Within r2SCAN + T-matrix and Boltzmann transport, Si-site La (LaSi) in 3C-SiC (charge -1, no free-carrier scattering) (remark: this method missed its lab check on dopants that give free carriers; the defect's scattering is probably a little low; may not be converged in the phonon mesh; rough, as it's largely extrapolated to long waves) is found to have a lattice thermal conductivity at 300 K for a defect concentration of 1 × 10²¹ cm⁻³ of 48.5 W/m-K.